Calculated properties

Calculations on Cd3InGa2Sb3S3 (Cm) with MACE-MPA-0 (machine-learned potential) yield a bulk modulus B of 45 GPa.
Calculations on RuPt (I4_1/amd) with HSE06 yield a theoretical Eg of 0.00 eV.
With WC, we obtain for YAg2Zn2 (I4/mmm) (+1.2% biaxial strain in the (110) plane) an average volume per atom of 19.0 Å³/atom.
In the lab, CuCNS (β, R3m) shows an optical gap of 3.6 eV (p-type, absorption edge at 345 nm, diffuse reflectance). With HSE06, we obtain for 3R β-CuCNS (R3m) (+1% uniaxial strain along [11-20]) a theoretical Eg of 3.43 eV.
Calculations on In6WO12 (R-3) (-1.5% biaxial strain in the (0001) plane) with PBEsol yield an elastic strain energy of 4.521 meV/atom and an average in-plane normal stress (+ tensile, − compressive) of -4.004 GPa.
With LDA, we obtain for W2P3 (P6_3/mmc) (remark: without LO-TO splitting) an ω_max(Γ) of 416 cm-1.
With MS1, we obtain for BaCaF2Br2 (P4mm) (remark: doubtful) a hole effective mass mh* harmonically averaged over directions of 1.560 m_0.
Calculations on Pb2CdSSe2 (P-3m1) with PET-OMat-S (machine-learned potential) yield a bulk modulus B of 52 GPa.
With revTPSS, we obtain for PdSn (Pnma) (remark: doubtful: it includes the strain energy of another functional's geometry) a formation energy of -0.61 eV/atom.
With r²SCAN+D3(BJ)-ATM, we obtain for NaN3 (I4/mcm) an average volume per atom of 12.2 Å³/atom.
Calculations on NbMoSe3Te (P3m1) (-3% biaxial strain in the (0001) plane, other dimensions held) with rVV10 yield an electronic density of states near the Fermi level (within about 0.2 eV) of 0.583 states/eV per atom, an elastic strain energy of 23.95 meV/atom and an average in-plane normal stress (+ tensile, − compressive) of -5.825 GPa.
Calculations on HgZn2S3 (C2) with TASK yield a conduction-band effective mass of 0.34 m_0.
Calculations on Ca2HfVN4 (P2/m) with BEEF-vdW yield a formation energy of -1.21 eV/atom.
Calculations on MgAg2GeSe4 (I-4) (+0.8% uniaxial strain along [100]) with PET-MAD-S 1.6 (machine-learned potential) yield a wavenumber of the lowest-lying optical phonon at the Brillouin zone centre (negative if imaginary) of 22.28 cm-1.
Experiment gives MgSO4 (phase not stated) a formation enthalpy of -1311 kJ/mol (298 K). With r²SCAN, we obtain for MgSO4 (I41/amd) a formation energy of -2.10 eV/atom.
Calculations on Ti4PAsBiSb (P2/m) with PBEsol yield a Debye temperature ΘD from the average sound velocity of 352.3 K.
Calculations on GaB3N4 (P-43m) with PBEsol+D4 yield a hole effective mass mh* harmonically averaged over directions of 0.685 m_0, a G_VRH of 242.3 GPa, a VRH Young's modulus of 581.0 GPa, a frequency of the highest optical mode at Γ in the computed cell of 1025 cm-1, a GaN–BN mixing energy (F-43m endmembers as reference) of 331.9 meV/atom and a Poisson's ratio (Voigt–Reuss–Hill average) of 0.199.
With mTASK, we obtain for Cs4ZnP2 (R-3m) (-1.6% biaxial strain in the (0001) plane) a theoretical Eg of 3.19 eV.
With MACE-MPA-0+D3(BJ) (machine-learned potential), we obtain for stannite Cu2HgGeS4 (+3.38% shear strain between [001] and [110]) an elastic strain energy of 1.999 meV/atom and a shear stress of 0.973 GPa.
With r²SCAN, we obtain for GaAl2P2N (Imm2) a formation energy of -0.63 eV/atom.
With MACE-MPA-0 (machine-learned potential), we obtain for In3AuSb4 (I-42m) a bulk modulus B of 41 GPa.
With HSE06, we obtain for AgMgCuS2 (Pccm) (at 1.5 GPa) a theoretical Eg of 2.73 eV.
Calculations on Hg3SSeTe (P3m1) with r²SCAN (remark: without LO-TO splitting) yield an ω_max(Γ) of 242 cm-1.
Calculations on Mg2Pd3Sn2 (R3m) with WC yield an electronic density of states near the Fermi level (within about 0.2 eV) of 0.376 states/eV per atom.
Calculations on K2TlInO4 (P2/m) with PBEsol yield a G_VRH of 42.45 GPa, a VRH Young's modulus of 109.8 GPa, a Poisson's ratio (Voigt–Reuss–Hill average) of 0.293, a longitudinal sound velocity vl (polycrystalline) of 4.767 km s⁻¹ and a transverse sound velocity vt of the polycrystalline aggregate of 2.577 km s⁻¹.
With r²SCAN, we obtain for RbPS3 (Immm) an average volume per atom of 28.2 Å³/atom.
With RS-DDH, we obtain for CdZnSi2SbP3 (P1) (at 8 GPa) a theoretical Eg of 1.35 eV.
Calculations on La2InGe (P4/mmm) with SCAN yield an electronic density of states near the Fermi level (within about 0.2 eV) of 0.686 states/eV per atom.
Calculations on MnGaSn (I4mm) with r²SCAN yield a total magnetic moment per atom of 0.00 μB per atom.
With r²SCAN, we obtain for Fe3N (P6322) a theoretical Eg of 0.00 eV.
Calculations on La4Ga4SeS (C2/m) with HSE06 yield an average volume per atom of 25.2 Å³/atom.
Calculations on Rb3NaI8 (Cm) with HSE06 yield a theoretical direct band gap of 1.974 eV.